DFT results

CH$_3$NCCH$_2$* → CH$_2$CNCH$_2$* + H*, Al/Cu-terminated η2-CuAl(001), axes b < c < a by r2SCAN+rVV10//rev-vdW-DF2 (remark: the same calculation in rev-vdW-DF2 missed its lab check; the barrier may be too low, as DFT didn't follow the whole path) => intrinsic activation energy of the surface step, from the adsorbed reactant 1.61 eV, apparent activation energy relative to the gas-phase reactant -1.27 eV
initially bare cubic TaN(100), then modified (added O: 5.2 per nm²), recoil ejection of N from the surface, kick along the outward normal to the N atom, which has 3 N-Ta bonds to the surface and lies 0.81 Å below the highest atom, 0.77 nm² cell at 0 K, one trajectory after a recoil of 10.39 eV by r2SCAN molecular dynamics => maximum restoring force on the N atom 5.77 eV/Å, N rise at F$_{max}$ 0.98 angstrom, emission angle with respect to the normal at the moment the nitrogen escapes the surface 46 deg, lateral KE of the ejected N as it comes clear 0.79 eV, slab kinetic energy at the moment of N escape 0.36 eV, largest slab-atom displacement at the moment the ejected N comes clear 0.28 angstrom